Simulation summary

PdGe2TeS4Se (No. 1) (using the PdPt2TeS4Se cell parameters) was studied in r2SCAN+D3(BJ) (remark: without LO-TO splitting), where its highest optical phonon frequency at Γ equals 309 cm⁻¹.